First-principles data

Formula	Functional	Energy change on swapping places with a surface atom [eV]
one Au adatom on strained Cu(110) (ε_xx = ε_yy = +3%)	r2SCAN+rVV10	0.012